Calculated properties

r2SCAN run on 3C-silicon carbide in No. 216, magnesium interstitial, q = +2 finished: d_Mg–C (4 nearest C) = 1.95 Å, Mg–C stretching force constant for the 4 nearest C neighbors = 12.4 eV/Å², d_Mg–Si (6 nearest Si) = 2.36 Å, Mg–Si stretching force constant for the 6 nearest Si neighbors = 9.1 eV/Å²